Simulation summary

Compound  Symmetry  System  Theory  Result
hexagonal La3Ni2RuAl3  P-62m, hexagonal  -  r²SCAN  heat of formation -0.5 eV per atom
monoclinic Pd5Pb3  C2/c, monoclinic  (110)-oriented surface  r²SCAN  work function φ 4.2 eV
orthorhombic MoRe2B  Cmcm, orthorhombic  -  r²SCAN  cell volume per atom 13 A^3/atom
cubic Ag3Si5As6  I-43m, cubic  -  r²SCAN+rVV10  shear modulus 37 GPa; modulus of elasticity 96 GPa